When the reaction O-H* + SiH(NMe2)3 → O-SiH(NMe2)2* + HNMe2 (first ligand exchange) on monoclinic HfO2(001) hydroxylated to 7.6 bridging OH/nm² (periodic cell with a 1.06 nm² cross section) is calculated with r2SCAN+rVV10 (remark: charges from the smooth valence density), the Bader partial charge q of the H reaction center in the transition state is 0.65 e, the Bader partial charge q of the Si reaction center in the transition state is 3.00 e and the Bader partial charge q of the N reaction center in the transition state is -1.46 e.

When gold on the zinc site (AuZn) in ZnMgO2 (No. 26) (ordered structure, atoms exchanged with the bulk elements) is calculated with HSE06 hybrid DFT (remark: not checked against measurements), the defect formation energy E^f for a mid-gap Fermi level is 5.34 eV, the most stable charge state with the Fermi level at midgap is 0.00 e, the defect formation energy ΔH_D,q (q = +2, E_F = E_V) is 3.43 eV, the defect formation energy ΔH_D,q (q = +1, E_F = E_V) is 3.87 eV, the defect formation energy ΔH_D,q (q = 0, E_F = E_V) is 5.34 eV and the defect formation energy ΔH_D,q (q = -1, E_F = E_V) is 7.49 eV.

We ran r2SCAN+rVV10 on GaN (10-10) slab with every top Ga bonded to one OH and every top N to one H, plus 6.1 adsorbed HF per nm² (lateral cell area of 0.99 nm²) (remark: a rebuilt layer, which a real surface needn't reach) and found that its VBM of the upper half of the slab vs. vacuum is -5.98 eV and its lowest unoccupied state in the upper half of the slab, referenced to the vacuum level is -3.10 eV.

When Al on Si's site next to Te on Si's site in diamond cubic Si (Fd-3m) (charge 0, spin 1/2, about C3v symmetry, nucleus: Si with 4 Si at 2.35 to 2.36 Å, 5.77 Å from the atom with the most spin, mean of 3 alike) is calculated with DD-PBE0 on HSE06 geometries (remark: the cell is far too small for this state; the isotropic part lacks core polarization), the ²⁹Si a_iso is -21.7 MHz and the silicon-29 dipolar hyperfine coupling constant (A∥ − A_iso)/2 is -0.19 MHz.